Simulation summary

crystal; system; theory; remark; equilibrium charge state for E_F = E_VBM of a-InGaZn4O7 [e]; equilibrium defect charge in the n-type limit, E_F = E_C of amorphous InGaZn4O7 [e]
Sn on Zn's site with added H near the interface of amorphous Al2O3 on amorphous InGaZn4O7; 6.8 Å into the amorphous InGaZn4O7 from interface 1; DFT-HSE06; "one site in one model; shallow levels aren't counted"; 3; 1
substitutional N on an O site with added H near the amorphous HfO2/amorphous InGaZn4O7 interface; 2.7 Å into the a-InGaZn4O7 from interface 1; DFT-HSE06; "one site in one model; shallow levels aren't counted; the passivant doesn't stay bonded at the defect; includes a wider rearrangement of the stack"; 4; 0.00